Simulation summary

compound	space group	functional	remark	energy of mixing ΔE_mix (reference states: Y4In2O and Y4Ga2O, both in space group P21/m) [meV per atom]
monoclinic Y4InGaO	Pm	GAM	doubtful: it includes the strain energy of another functional's geometry	14.25